First-principles data

| crystal | space group | system | theory | result |
|---|---|---|---|---|
| PdBi₂ | #140 | - | r²SCAN | shear modulus G 16 GPa; modulus of elasticity in tension 46 GPa |
| LuS | #187 | - | r²SCAN | r.m.s. velocity on the Fermi surface 5.28 10⁵ m/s; intraband plasma frequency for a-axis polarisation 2.92 eV; unscreened plasma frequency along b 2.92 eV; plasma frequency ω_p along c 3.19 eV |
| ordered CdSb₀.₇₅As₀.₂₅ | #4 | temperature: 600, bands: hse06, carriers: holes, doping: 19 | AMSET without the carriers' screening of phonons (r2SCAN's bands fitted to HSE06's, with spin-orbit coupling) | Seebeck coefficient calculated with AMSET at 600 K and a hole concentration of 10¹⁹ cm⁻³ 269 μV K⁻¹; maximum p-type power factor at 600 K from AMSET 20.8 μW/(cm K²); maximum p-type power factor along the best axis at 600 K from AMSET 29.0 μW/(cm K²); best-to-worst-axis S²σ ratio at 600 K from AMSET, at the hole concentration that maximises the best-axis S²σ 1.9; p-type zT_max at 600 K for an assumed κ_lat 0.66 |
| Sr₂AgInAs₂H₂ | #115 | - | r²SCAN | volume per atom 20 Å3/atom |